First-principles data

Compound, Space group, Theory, Number of electrons per f.u. not assigned to any atom
Ba5Si2Sb, I4/mcm, DFT (r2SCAN), 0.19
Ca3NS, C2/c, DFT (r2SCAN), 0.30